First-principles data

S replacing Ni at a (110) twin boundary in NiSi (MnP-type), number of solute atoms per unit GB area = 1.47 nm⁻² | r2SCAN (remark: not checked against measurements) | segregation energy from the same sort of site in bulk NiSi (negative if bound) (most stable site) -0.59 eV